Simulation summary

| Formula | System | Theory | Remark | Result |
|---|---|---|---|---|
| (2×1) reconstruction of clean Si(001) | band of the wag of SiH2 bonded to two Si (one mode per cell) at the reacting site after the step SiH2(g) → SiH2* (at the two atoms of one dimer (bare Si and bare Si)), 2.4 nm² cell | rev-vdW-DF2 | the product may have lower forms | ω_harm 542 cm-1 |
| silylated amorphous SiO₂ at coverages of 2.1 nm⁻² for OSi(CH3)3 and 2.1 nm⁻² for OH | band of the antisymmetric Si-O stretch of O bonded to two Si (the 3rd highest in wavenumber of 3 such; one mode per cell), 1.5 nm² cell | r²SCAN+rVV10 | such values missed their lab check in r2SCAN+rVV10; one small patch, and a learned potential made the glass | ω_harm 1023 cm-1; harmonic vibrational frequency upon H-to-D isotopic substitution 1021 cm-1 |
| β-Si₃N₄(0001) surface terminated with 6.0 NH₂ and 6.0 NH per nm² | loss peak (mostly the twist of NH2 bonded to two Si) in the infrared difference spectrum (after less before, reacting groups only, field normal to the surface, 20 cm-1 line width) of the step N-MoF5* + N2H4 → N-MoF4(NHNH2)* + HF (earlier: MoF6 binds at N-H and loses F as HF; one surface proton had also moved), 1.5 nm² cell | r²SCAN+rVV10 | such values missed their lab check in r2SCAN+rVV10; the product may have lower forms | ω_harm 1152 cm-1 |